| compound | space group | functional | total (electronic + ionic) dielectric constant |
|---|---|---|---|
| LuZrF₇ (lutetium zirconium fluoride) | #4 | DFT-r2SCAN | 8.0 |
| ordered In₀.₅Ga₀.₅S | #8 | r2SCAN+rVV10 | 29.0 |
| La2MgO4 | Cmce | DFT (LDA) | 34.5 |
| Cd₃Te₃O₈Cl₂ | #18 | r2SCAN+D4 | 18.4 |